Calculated properties

Task: estimate the MS-PBEl result for Ti2VGe6 in C222.
Answer: DOS within ~0.2 eV of E$_{F}$ 0.377 states/eV per atom

Task: estimate the DFT-PBEsol result for a monoclinic Sb$_{5}$Se$_{5}$S$_{2}$(100) slab in C2/m (film thickness 6.6 Å) (remark: doubtful).
Answer: DOS within ~0.2 eV of E$_{F}$ 0.257 states/eV per atom

Q: What does SCAN+rVV10 give for a (010) film of TaW3 (about 9 Å thick ({110} on the underlying cubic axes), with Mo for the outermost Ta) (remark: doubtful)?
A: The DOS within ~0.2 eV of E$_{F}$ is 0.664 states/eV per atom.

Q: What does DFT (LDA) give for an orthorhombic VMo$_{2}$(010) slab in Cmcm (film thickness 13.0 Å) (remark: doubtful: the k-mesh, or the interpolation on it, may be too coarse)?
A: The DOS within ~0.2 eV of E$_{F}$ is 0.753 states/eV per atom.

Q: What does DFT (LDA) give for an orthorhombic Ti$_{5}$Ir$_{6}$Zn(001) slab in Immm (film thickness 6.2 Å)?
A: The DOS within ~0.2 eV of E$_{F}$ is 0.952 states/eV per atom.

Q: What does r2SCAN+SOC give for L12 VIr$_{3}$?
A: The DOS within ~0.2 eV of E$_{F}$ is 0.506 states/eV per atom and the ⟨v$_{F}$⟩ is 4.809 10⁵ m/s.

Q: What does DFT-HSE06 give for a film, in (010) orientation, of TiRu$_{3}$Al$_{2}$ (~13 Å thick ({110} of the parent cubic lattice), outermost Al replaced by Ge)?
A: The DOS within ~0.2 eV of E$_{F}$ is 0.261 states/eV per atom.

Task: estimate the r2SCAN+D3(BJ) result for the (110) surface of TaAu4 in I4/mmm (6.2 Å film).
Answer: DOS within ~0.2 eV of E$_{F}$ 0.475 states/eV per atom

Q: What does DFT-r2SCAN give for an orthorhombic NbW$_{3}$Mo$_{2}$(110) slab in Imma (film thickness 4.0 Å)?
A: The DOS within ~0.2 eV of E$_{F}$ is 0.909 states/eV per atom.

Q: What does v2-sregTM give for a film, in (0001) orientation, of TaRu$_{3}$ (around 9 Å in thickness)?
A: The DOS within ~0.2 eV of E$_{F}$ is 0.895 states/eV per atom.

Task: estimate the v2-sregTM result for a (001) film of Nb2Cu (about 9 Å thick).
Answer: DOS within ~0.2 eV of E$_{F}$ 1.048 states/eV per atom

Q: What does DFT (LDA) give for the (11-20) surface of PdAuSnSb in P3m1 (6.3 Å film)?
A: The DOS within ~0.2 eV of E$_{F}$ is 0.667 states/eV per atom.

Task: estimate the HISS result for hexagonal Pt$_{3}$Pd in P6$_{3}$/mmc.
Answer: DOS within ~0.2 eV of E$_{F}$ 1.065 states/eV per atom

Task: estimate the DFT-r2SCAN result for an orthorhombic SrGaSb(110) slab in Pnma (film thickness 8.3 Å).
Answer: DOS within ~0.2 eV of E$_{F}$ 0.178 states/eV per atom

Q: What does DFT-r2SCAN give for a tetragonal Ti$_{2}$Pt$_{2}$Pd(100) slab in P4/mbm (film thickness 7.3 Å)?
A: The DOS within ~0.2 eV of E$_{F}$ is 1.043 states/eV per atom.

Q: What does vdW-DF-cx give for trigonal TiNiAl$_{2}$ in P3m1?
A: The DOS within ~0.2 eV of E$_{F}$ is 0.523 states/eV per atom and the ⟨v$_{F}$⟩ is 2.065 10⁵ m/s.

Q: What does MS-B86bl give for hexagonal Mo$_{2}$CSi in P-6m2?
A: The DOS within ~0.2 eV of E$_{F}$ is 0.379 states/eV per atom and the ⟨v$_{F}$⟩ is 4.301 10⁵ m/s.

Q: What does DFT-HSE06 give for the (10-10) surface of LaRuIn in P-62m (12.9 Å film)?
A: The DOS within ~0.2 eV of E$_{F}$ is 0.427 states/eV per atom.

Q: What does DFT-PBEsol give for a hexagonal Ti$_{4}$AlGeN$_{2}$(11-20) slab in P-6m2 (film thickness 7.4 Å)?
A: The DOS within ~0.2 eV of E$_{F}$ is 0.595 states/eV per atom.

Task: estimate the DFT-HSE06 result for a tetragonal CaAu$_{2}$Si$_{2}$(100) slab in I4/mmm (film thickness 12.9 Å).
Answer: DOS within ~0.2 eV of E$_{F}$ 0.329 states/eV per atom

Q: What does r2SCAN+D3(BJ) give for the InZr4SiC2(11-20) surface in P-6m2 (5.0 Å thick film)?
A: The DOS within ~0.2 eV of E$_{F}$ is 0.722 states/eV per atom.

Task: estimate the DFT-PBEsol result for a tetragonal Ir$_{3}$InAl$_{2}$(110) slab in P4/mmm (film thickness 4.2 Å).
Answer: DOS within ~0.2 eV of E$_{F}$ 0.836 states/eV per atom

Task: estimate the r2SCAN+SOC result for the (110) surface of Sc4TiIr5 in P4/mmm (6.5 Å film).
Answer: DOS within ~0.2 eV of E$_{F}$ 0.637 states/eV per atom

Q: What does r2SCAN+rVV10 give for a trigonal Sc$_{3}$Rh$_{2}$(0001) slab in P-3m1 (film thickness 11.0 Å) (remark: doubtful)?
A: The DOS within ~0.2 eV of E$_{F}$ is 0.789 states/eV per atom.